Relaxed structures from a DFT study of the step NH3 → NH2* + H* (NH3 dissociates at a bond to H) on Mo(110), with half a layer of O in threefold hollows (2×1)

They can include metastable forms, forms that only their symmetry keeps from distorting, and reference structures, such as a clean host or a free molecule. Many lattices were held, and may come from another functional. Learned potentials proposed many of the starting structures, and made any amorphous part.

A slab (3 H, 64 Mo, 1 N and 8 O atoms), relaxed in r2SCAN+rVV10 with the first 32 atoms held:
76
Lattice="10.8912 0 0 -3.6304 10.2683 0 0 0 19" pbc="T T F"
Mo 0.908 1.284 4.75
Mo 3.63 1.284 4.75
Mo 6.353 1.284 4.75
Mo 9.076 1.284 4.75
Mo 0 3.851 4.75
Mo 2.723 3.851 4.75
Mo 5.446 3.851 4.75
Mo 8.168 3.851 4.75
Mo -0.908 6.418 4.75
Mo 1.815 6.418 4.75
Mo 4.538 6.418 4.75
Mo 7.261 6.418 4.75
Mo -1.815 8.985 4.75
Mo 0.908 8.985 4.75
Mo 3.63 8.985 4.75
Mo 6.353 8.985 4.75
Mo 0 0 6.973
Mo 2.723 0 6.973
Mo 5.446 0 6.973
Mo 8.168 0 6.973
Mo -0.908 2.567 6.973
Mo 1.815 2.567 6.973
Mo 4.538 2.567 6.973
Mo 7.261 2.567 6.973
Mo -1.815 5.134 6.973
Mo 0.908 5.134 6.973
Mo 3.63 5.134 6.973
Mo 6.353 5.134 6.973
Mo -2.723 7.701 6.973
Mo 0 7.701 6.973
Mo 2.723 7.701 6.973
Mo 5.446 7.701 6.973
Mo 0.901 1.284 9.223
Mo 3.619 1.303 9.184
Mo 6.346 1.294 9.231
Mo 9.065 1.313 9.157
Mo 0.002 3.857 9.222
Mo 2.718 3.861 9.188
Mo 5.431 3.858 9.243
Mo 8.152 3.865 9.163
Mo -0.92 6.427 9.216
Mo 1.813 6.439 9.187
Mo 7.236 6.435 9.161
Mo -1.821 8.995 9.225
Mo 0.898 8.996 9.175
Mo 3.638 9.014 9.216
Mo 6.333 9.006 9.166
Mo 4.515 6.44 9.262
Mo 5.332 0.038 11.372
Mo 10.773 0.098 11.354
Mo 1.811 2.532 11.438
Mo 7.286 2.521 11.428
Mo 9.863 2.638 11.357
Mo 4.435 2.66 11.414
Mo 0.852 5.084 11.37
Mo 6.384 5.095 11.417
Mo 8.938 5.224 11.355
Mo -0.019 7.685 11.411
Mo 5.456 7.657 11.423
Mo 8.038 7.766 11.367
Mo -0.885 10.238 11.442
Mo 4.554 10.219 11.419
Mo 3.502 5.2 11.483
Mo 2.557 7.763 11.455
O 1.293 0.886 12.575
O 6.733 0.893 12.555
O 0.378 3.468 12.57
H 3.228 3.488 12.577
O 5.912 3.464 12.584
O 5.078 6.046 12.614
O -0.505 6.055 12.559
O -1.451 8.612 12.562
O 4.088 8.641 12.593
N 2.564 6.339 13.082
H 1.706 6.126 13.588
H 3.297 6.524 13.768

A slab (3 H, 64 Mo, 1 N and 8 O atoms), relaxed in rev-vdW-DF2 with the first 32 atoms held:
76
Lattice="10.8912 0 0 -3.6304 10.2683 0 0 0 19" pbc="T T F"
Mo 0.908 1.284 4.75
Mo 3.63 1.284 4.75
Mo 6.353 1.284 4.75
Mo 9.076 1.284 4.75
Mo 0 3.851 4.75
Mo 2.723 3.851 4.75
Mo 5.446 3.851 4.75
Mo 8.168 3.851 4.75
Mo -0.908 6.418 4.75
Mo 1.815 6.418 4.75
Mo 4.538 6.418 4.75
Mo 7.261 6.418 4.75
Mo -1.815 8.985 4.75
Mo 0.908 8.985 4.75
Mo 3.63 8.985 4.75
Mo 6.353 8.985 4.75
Mo 0 0 6.973
Mo 2.723 0 6.973
Mo 5.446 0 6.973
Mo 8.168 0 6.973
Mo -0.908 2.567 6.973
Mo 1.815 2.567 6.973
Mo 4.538 2.567 6.973
Mo 7.261 2.567 6.973
Mo -1.815 5.134 6.973
Mo 0.908 5.134 6.973
Mo 3.63 5.134 6.973
Mo 6.353 5.134 6.973
Mo -2.723 7.701 6.973
Mo 0 7.701 6.973
Mo 2.723 7.701 6.973
Mo 5.446 7.701 6.973
Mo 0.9 1.284 9.219
Mo 3.617 1.302 9.181
Mo 6.343 1.295 9.229
Mo 9.063 1.313 9.153
Mo 0.001 3.856 9.217
Mo 2.717 3.862 9.185
Mo 5.428 3.859 9.239
Mo 8.15 3.865 9.159
Mo -0.921 6.427 9.214
Mo 1.813 6.439 9.184
Mo 7.234 6.436 9.157
Mo -1.823 8.995 9.222
Mo 0.897 8.997 9.171
Mo 3.635 9.013 9.212
Mo 6.332 9.007 9.162
Mo 4.513 6.44 9.257
Mo 10.773 0.106 11.35
Mo 5.33 0.047 11.37
Mo 1.802 2.54 11.429
Mo 7.279 2.53 11.417
Mo 9.861 2.647 11.353
Mo 4.44 2.661 11.404
Mo 0.843 5.09 11.359
Mo 6.376 5.103 11.406
Mo 8.937 5.231 11.352
Mo -0.026 7.69 11.402
Mo 5.445 7.665 11.411
Mo 8.036 7.776 11.361
Mo -0.894 10.245 11.431
Mo 4.546 10.228 11.407
Mo 3.503 5.21 11.482
Mo 2.555 7.768 11.455
O 1.298 0.89 12.58
O 6.741 0.899 12.558
O 0.381 3.473 12.574
H 3.223 3.495 12.57
O 5.914 3.469 12.587
O -0.503 6.058 12.563
O 5.085 6.053 12.619
O -1.445 8.615 12.565
O 4.093 8.649 12.595
N 2.57 6.35 13.085
H 1.704 6.128 13.593
H 3.308 6.543 13.779

A slab (3 H, 64 Mo, 1 N and 8 O atoms), relaxed in PBEsol with the first 32 atoms held:
76
Lattice="10.8912 0 0 -3.6304 10.2683 0 0 0 19" pbc="T T F"
Mo 0.908 1.284 4.75
Mo 3.63 1.284 4.75
Mo 6.353 1.284 4.75
Mo 9.076 1.284 4.75
Mo 0 3.851 4.75
Mo 2.723 3.851 4.75
Mo 5.446 3.851 4.75
Mo 8.168 3.851 4.75
Mo -0.908 6.418 4.75
Mo 1.815 6.418 4.75
Mo 4.538 6.418 4.75
Mo 7.261 6.418 4.75
Mo -1.815 8.985 4.75
Mo 0.908 8.985 4.75
Mo 3.63 8.985 4.75
Mo 6.353 8.985 4.75
Mo 0 0 6.973
Mo 2.723 0 6.973
Mo 5.446 0 6.973
Mo 8.168 0 6.973
Mo -0.908 2.567 6.973
Mo 1.815 2.567 6.973
Mo 4.538 2.567 6.973
Mo 7.261 2.567 6.973
Mo -1.815 5.134 6.973
Mo 0.908 5.134 6.973
Mo 3.63 5.134 6.973
Mo 6.353 5.134 6.973
Mo -2.723 7.701 6.973
Mo 0 7.701 6.973
Mo 2.723 7.701 6.973
Mo 5.446 7.701 6.973
Mo 9.063 1.313 9.131
Mo 8.151 3.866 9.137
Mo 7.234 6.436 9.134
Mo 0.897 8.997 9.147
Mo 6.333 9.008 9.141
Mo 0.898 1.285 9.191
Mo 3.618 1.302 9.156
Mo 6.342 1.294 9.2
Mo -0.001 3.858 9.191
Mo 2.716 3.862 9.159
Mo 5.428 3.859 9.21
Mo -0.922 6.428 9.188
Mo 1.813 6.44 9.161
Mo 4.513 6.442 9.228
Mo -1.824 8.996 9.195
Mo 3.634 9.016 9.185
Mo 5.336 0.047 11.319
Mo 10.78 0.111 11.3
Mo 9.867 2.649 11.303
Mo 4.446 2.666 11.349
Mo 0.839 5.087 11.315
Mo 8.942 5.237 11.303
Mo 8.042 7.775 11.312
Mo 1.797 2.537 11.378
Mo 7.277 2.528 11.368
Mo 6.373 5.103 11.358
Mo 3.511 5.213 11.424
Mo -0.029 7.688 11.353
Mo 5.442 7.665 11.362
Mo 2.56 7.772 11.401
Mo -0.897 10.241 11.38
Mo 4.541 10.227 11.357
O 1.308 0.886 12.516
O 6.747 0.897 12.494
O 0.386 3.467 12.513
H 3.214 3.507 12.477
O 5.915 3.467 12.521
O -0.497 6.057 12.504
O -1.442 8.613 12.502
O 4.093 8.645 12.53
O 5.08 6.048 12.554
N 2.581 6.35 13.003
H 1.713 6.133 13.511
H 3.325 6.542 13.692
